Task: estimate the RPBE result for Si replacing W at the (211) twin in C11b-structured WSi2 (Γ = 1/0.85 nm⁻² (antisite atoms)) (remark: not checked against measurements).
Answer: solute segregation energy to the energetically preferred site from a substitutional site in bulk WSi2 (negative if bound) -2.13 eV

Q: What does r2SCAN give for Si-site Mg at the commensurate tetragonal WSi2(110)/TiN(111) heterointerface, Ti-terminated on the TiN side (most compressed Si site, solute density 1/0.71 nm⁻², coincidence cell 4:9, twist 0.2°, ε(TiN) = 1.2%, 0.4%) (remark: not checked against measurements; an idealized interface, with no sites tried inside the TiN)?
A: The segregation energy relative to a substitutional site in bulk WSi2 (negative = favorable segregation) is 0.61 eV.